DFT results

DFT-PBEsol run on Al4CrRu5 [P4/mmm, tetragonal] finished: bulk modulus B = 231 GPa
DFT-PBEsol run on AcI2O4Sr2Y [Amm2, orthorhombic] finished: bulk modulus B = 39 GPa
SevenNet-0 (machine-learned potential) run on Ag2As4La4OS [Cm, monoclinic] finished: bulk modulus B = 58 GPa
PET-OMat-S (machine-learned potential) run on Ga6Al4P8SbAs [Pm] finished: bulk modulus B = 71 GPa
EAM (force field) run on AlMoPtTiW4 [Pm, monoclinic] finished: bulk modulus B = 259 GPa
PET-OMat-S (machine-learned potential) run on As2HfP2Zr5 [Cm, monoclinic] finished: bulk modulus B = 121 GPa
DFT-PBEsol run on Co5NiV2 [I4/mmm, tetragonal] finished: bulk modulus B = 262 GPa
MACE-MPA-0 (machine-learned potential) run on RuCo2Rh3Al6 [Pmm2] finished: bulk modulus B = 197 GPa
DFT-PBEsol run on Al4GePt [P4/mmm, tetragonal] finished: bulk modulus B = 104 GPa
HISS run on Al3Au3SSe5 [Cm, monoclinic] finished: bulk modulus B = 76 GPa
DFT-PBEsol run on Co2GeZn [P4/mmm, tetragonal] finished: bulk modulus B = 194 GPa
EAM (force field) run on Au8Ti [I4/mmm, tetragonal] finished: bulk modulus B = 156 GPa